Formula  Space group  Method  Remark  Formation enthalpy [eV/atom]
Ga8P3As5  Amm2  SCAN  doubtful: it includes the strain energy of another functional's geometry  -0.40